| Crystal | Symmetry | System | Theory | Remark | Result |
|---|---|---|---|---|---|
| MgZr₃N | Pmmm | neutral missing zirconium atom (site 2 of 2), supercell of 30 atoms | r2SCAN meta-GGA | - | average nearest-neighbor outward relaxation at the defect site 0.080 Å; largest displacement magnitude among host-lattice atoms 0.090 Å |
| In8N3As5 | Pmm2 | neutral In vacancy (site 2 of 5), 32-atom cell | r2SCAN meta-GGA | doubtful: the result may have an error that comes from the set-up or the analysis | average nearest-neighbor outward relaxation at the defect site 0.441 Å |
| Ti₂WSi₂ | P4/mbm | neutral missing silicon atom, supercell of 30 atoms | r2SCAN meta-GGA | - | average nearest-neighbor outward relaxation at the defect site -0.028 Å; largest displacement magnitude among host-lattice atoms 0.105 Å |
| Sc₂In₂GaN₅ | R3̄m | neutral antisite scandium on the indium sublattice, supercell of 30 atoms | HSE06 hybrid DFT | - | average nearest-neighbor outward relaxation at the defect site -0.036 Å; largest displacement magnitude among host-lattice atoms 0.057 Å |